Computed values

Crystal & Space group & System & Theory & Remark & Formation energy from the elements [eV atom⁻¹] \\
\hline
BaSr3Zn2 & C2/m & - & PBEsol & - & -0.10 \\
monoclinic W$_4$SnS$_{10}$ & Cm & 2D slab, 1L & GAM & doubtful: it includes the strain energy of another functional's geometry & -0.19 \\
orthorhombic V$_5$MnRu$_6$ & Cmmm & - & WC & not the ground state; doubtful: it includes the strain energy of another functional's geometry & -0.22 \\
LaIr2GeP & P4/nmm & - & r²SCAN+SOC & - & -0.96 \\
Y6In5Ga & Cmmm & - & vdW-DF3-opt2 & doubtful: it includes the strain energy of another functional's geometry & -0.55 \\
monoclinic LiAgHgSiSe$_4$ & Pc & - & PBEsol+D3(BJ) & doubtful: it includes the strain energy of another functional's geometry & -0.43 \\
tetragonal LaIrSbO & P4/nmm & - & vdW-DF-C09 & doubtful: it includes the strain energy of another functional's geometry & -1.76 \\
orthorhombic BaSrAl$_4$S$_8$ & C222 & - & r2SCAN & - & -1.73 \\